{"compound": "HSbS2", "space_group": "C2/m", "method": "DD-PBE0+SOC", "computed lowest direct bandgap [eV]": 2.210}
{"compound": "CsAuPbTe2", "space_group": "Cmme", "method": "DFT (r2SCAN)", "volume per atom [A^3/atom]": 40.9}
{"compound": "FeCo2In4", "space_group": "I4/mmm", "method": "DFT (r2SCAN)", "computed E_g [eV]": 0.00}
{"compound": "La2O2Te", "space_group": "P-3m1", "method": "MACE-MPA-0 (machine-learned potential)", "wavenumber of the lowest-lying optical phonon at the Brillouin zone centre (negative if imaginary) [1/cm]": 82.43}
{"compound": "ZrHf2Ru", "space_group": "P4mm", "system": "on the lattice of ZrTa2Ru", "method": "rev-vdW-DF2", "electronic DOS in a window of about ±0.2 eV centered on the Fermi energy [states/eV per atom]": 1.007, "mean Fermi speed [10⁵ m/s]": 3.935}
{"compound": "KAlSiO4", "space_group": "I-4", "method": "DFT (r2SCAN)", "static dielectric constant": 5.5}
{"compound": "HfZr2VN4", "space_group": "Pmmm", "system": "in the unit cell of HfZr2NbN4", "method": "GAM", "net spin moment [μB per atom]": 0.26}
{"compound": "Ta2Al3Pb", "space_group": "Fmmm", "method": "DFT-PBEsol", "electronic DOS in a window of about ±0.2 eV centered on the Fermi energy [states/eV per atom]": 0.370, "VRH shear modulus G [GPa]": 42.78, "Young's modulus E in the Hill approximation [GPa]": 112.6, "Poisson's ratio ν_H in the Hill approximation": 0.316, "polycrystalline P-wave velocity [km/s]": 4.400, "v_t (polycrystal) [km/s]": 2.281}